HSE12 run on GaAl2P3 in P3m1, #156 finished: calculated bandgap energy = 2.38 eV
PBEsol run on VRh in P4/mmm, #123, at 12 GPa finished: calculated bandgap energy = 0.00 eV
HSE06+D3(BJ) run on ZrNbSn2S8 in Pm, #6 finished: calculated bandgap energy = 0.00 eV
r²SCAN run on GeSbGaTe4, 2D sheet (remark: doubtful: the gap is so narrow that the bands may be crossed or inverted) finished: calculated bandgap energy = 0.07 eV